Calculated properties

HfTi2Se (Cmcm), (010) surface, 14.6 Å film by rev-vdW-DF2 => E_vac − E_F 3.81 eV
Ta5W4Pt (P4/mmm), (110) surface, 9.1 Å film by HSE => E_vac − E_F 4.83 eV
ordered SrMg0.5Zn0.5(11-20) (R3m, No. 160), slab thickness = 4.7 Å by GGA-PBEsol => E_vac − E_F 2.81 eV
IrY2Si(010) (Amm2, No. 38), slab thickness = 8.3 Å by r²SCAN => E_vac − E_F 3.51 eV
Hf2O (Pnnm), (001) surface, 7.9 Å film by HSE => E_vac − E_F 3.28 eV
CuAuCaGe2(100) (I-4m2, No. 119), slab thickness = 10.6 Å by mBEEF => E_vac − E_F 4.25 eV
CaAg2Ge2 (I4/mmm), (100) surface, 8.6 Å film by HSE (remark: doubtful) => E_vac − E_F 3.92 eV
Ta2NbGa2 (P4/mbm), (100) surface, 10.3 Å film by WC => E_vac − E_F 4.15 eV
AlW4Ta5(110) (P4/mmm, No. 123), slab thickness = 9.2 Å by HSE12s => E_vac − E_F 4.96 eV
Fe4Zn3, (001) film, about 10 Å thick ({100} on the underlying cubic axes) by HSE (remark: doubtful) => E_vac − E_F 4.09 eV
Ni2PtMo(100) (I4/mmm, No. 139), slab thickness = 3.7 Å by HSE => E_vac − E_F 5.00 eV
ordered CoGa0.8Al0.2(101) (P4/mmm, No. 123), slab thickness = 8.3 Å by GGA-PBEsol => E_vac − E_F 4.17 eV
Co3Rh2(101) (I4/mmm, No. 139), slab thickness = 5.1 Å by r²SCAN => E_vac − E_F 4.59 eV
WAg2Se4, vanadium dopant on a W site in a sheet, site fraction 1/4 by r²SCAN => E_vac − E_F 5.59 eV
MgLaIrSi2 (I-4m2), (100) surface, 8.2 Å film by GGA-PBEsol => E_vac − E_F 3.65 eV
Cu2Ru3TaTi4(11-20) (R3m, No. 160), slab thickness = 8.7 Å by r²SCAN => E_vac − E_F 4.36 eV